Simulation summary

HSE06 gives a (111)-oriented cubic Ni$_6$Zn$_2$N surface (space group Fm$\bar{3}$m) (8.3 Å film) (remark: doubtful: it includes the strain energy of another functional's geometry) an E$_{surf}$ of 1.87 J/m².